Calculated properties

Within GGA-PBE, Ni3Ru4 in C2/m is found to have a calculated density of 10.93 g/cm³, a mean NN distance of 2.580 Å, a cell length a of 8.287 Å, a lattice constant b of 3.667 Å, a lattice constant c of 5.845 Å and a lattice parameter β (conventional cell) of 96.95 deg.

Within GGA-PBE, Ni2TlAl in P4/mmm is found to have a calculated density of 9.924 g/cm³, a mean NN distance of 2.667 Å, a cell length a of 4.288 Å, a lattice constant c of 3.173 Å and a mean distance d_avg of the 8 nearest atoms from the Tl site of 2.667 Å.

Within GGA-PBE, GeCuPF in P4/mmm is found to have a calculated density of 5.044 g/cm³, a mean NN distance of 2.232 Å, a cell length a of 3.705 Å, a lattice constant c of 4.463 Å and a mean distance d_avg of the 2 nearest atoms from the Ge site of 2.232 Å.

Within GGA-PBEsol, rock-salt TiN in Fm-3m is found to have a calculated density of 5.529 g/cm³, a mean NN distance of 2.102 Å, a cell length a of 4.205 Å and a mean distance d_avg of the 6 nearest atoms from the Ti site of 2.102 Å. When it is measured, the density is 5.43 g/cm³ (theoretical (fully dense) value) and a = 4.239 Å (fcc metal lattice, 298 K).